Pt$_{12}$Pd$_{3}$Ga (space group P4/mmm) by PBEsol => N(E) within ~0.4 eV of E$_{F}$ 1.251 states/eV per atom
CaMg$_{5}$Sc$_{4}$ (space group P4/mmm) by HSE12s => N(E) within ~0.4 eV of E$_{F}$ 0.771 states/eV per atom
infinite-layer SrCuO2 (space group P4/mmm) by r2SCAN => N(E) within ~0.4 eV of E$_{F}$ 0.176 states/eV per atom
Sc$_{4}$Ni$_{3}$PtPd$_{4}$Zn$_{2}$Cd$_{2}$ (space group Fmm2) by PBEsol => N(E) within ~0.4 eV of E$_{F}$ 0.498 states/eV per atom, energy of mixing ΔE$_{mix}$ (reference states: Sc$_{2}$Pt$_{2}$Pd$_{2}$ZnCd and Sc$_{2}$Ni$_{2}$Pd$_{2}$ZnCd, both in space group P$\bar{4}$m2) 2.548 meV per atom
Pd$_{13}$Si$_{2}$ (space group P$\bar{1}$) by HSE06 => N(E) within ~0.4 eV of E$_{F}$ 0.467 states/eV per atom
V$_{3}$Ir$_{4}$Al$_{8}$ (space group Pm$\bar{3}$m) by LDA => N(E) within ~0.4 eV of E$_{F}$ 0.652 states/eV per atom, spin polarization around the Fermi energy 56.21 %, maximum local spin moment 1.711 μB
V$_{2}$NbTa$_{2}$C$_{5}$ (space group R$\bar{3}$m) by OFR2 (remark: doubtful: the cells may differ in a second way, such as a distortion that only some of them made, so their differences needn't come from the stated change) => N(E) within ~0.4 eV of E$_{F}$ 0.429 states/eV per atom
Hf2NiAl3 (space group R-3m) by vdW-DF3-opt2 => N(E) within ~0.4 eV of E$_{F}$ 0.809 states/eV per atom